Q: What does rev-vdW-DF2 give for the band of the O-C stretch of CH3 bonded to O (2 modes per cell) at the reacting site after the step O-H* + Si(nPr)(OMe)3 → O-Si(nPr)(OMe)2* + MeOH on α-cristobalite SiO2(101) with 4.9 single silanols per nm² (1.6 nm² cell) (remark: such values missed their lab check in r2SCAN+rVV10; the product may have lower forms)?
A: The intensity-weighted band centre (harmonic) is 1058 cm-1.